{"compound": "Sn3P4", "space_group": "R-3m", "method": "DFT (r2SCAN)", "calculated band gap [eV]": 0.0}
{"compound": "SrWGaO5", "space_group": "C2/c", "system": "(010) facet, 9.1 Å film", "method": "DFT-PBEsol", "ionization energy [eV]": 5.6}
{"compound": "HfPtGa6", "space_group": "R-3m", "system": "neutral Pt vacancy, 32-atom cell", "method": "r2SCAN-L", "density of states N(E) averaged over approximately E_F ± 0.4 eV [states/eV per atom]": 0.345}
{"compound": "HfTiNi2", "space_group": "P21/m", "method": "SevenNet-l3i5 (machine-learned potential)", "average volume per atom [Å³ per atom]": 15}
{"compound": "ZrTaAlC", "space_group": "Imm2", "method": "DFT-PBEsol", "average volume per atom [Å³ per atom]": 15}
{"compound": "trirutile NiTa2O6", "system": "Cu_Ni center, 1 in 4", "method": "DFT-PBEsol", "calculated maximum bandgap in the neighbourhood of the Fermi energy [eV]": 0.436, "calculated ε(lowest unoccupied) − ε(highest occupied) [eV]": 0.114}
{"compound": "PdAu", "space_group": "Pmma", "method": "EAM (force field)", "average volume per atom [Å³ per atom]": 16}
{"compound": "Sn3Te", "space_group": "P4/mmm", "system": "(110) facet, 9.2 Å film", "method": "DFT (r2SCAN)", "surface energy per unit area [J m⁻²]": 0.3}